Simulation summary

Al3AsN2 (#119) ((001)-plane biaxial strain: +1.5%, cell clamped out of plane) was studied in r²SCAN, where its N(E) within ~0.2 eV of EF equals 0.039 states/eV per atom, its energy relative to the unstrained structure equals 6.226 meV atom⁻¹ and its average in-plane normal stress (+ tensile, − compressive) equals 4.753 GPa.